Within G0W0@ωB97X-D3(BJ)//ωB97X-D3(BJ), gaseous c-C4HF7 (name: heptafluorocyclobutane) is found to have a binding energy of occupied level 7, counted from the highest, with levels of like energy grouped of 17.2 eV, a binding energy of occupied level 8, counted from the highest, with levels of like energy grouped of 17.5 eV, a binding energy of occupied level 9, counted from the highest, with levels of like energy grouped of 18.6 eV, a binding energy of occupied level 10, counted from the highest, with levels of like energy grouped of 19.4 eV and a binding energy of occupied level 11, counted from the highest, with levels of like energy grouped of 20.0 eV.

Within r2SCAN on HSE06 geometries, a substitutional Sc impurity at the Hf site next to a substitutional Sc impurity at the Hf site in ordered Hf0.5Zr0.5O2 (Pc) (polar orthorhombic phase, Hf and Zr in alternate (001) planes, charge -1, spin 1/2, about C1 symmetry, nucleus: O with 2 Sc at 2.15 to 2.25 Å and 1 Zr at 2.25 Å, with the most spin) (remark: this charge is never the stable one) is found to have a ¹⁷O quadrupole coupling constant of -12.8 MHz and an integrated spin magnetization in the atom's Voronoi volume of 0.753 electrons.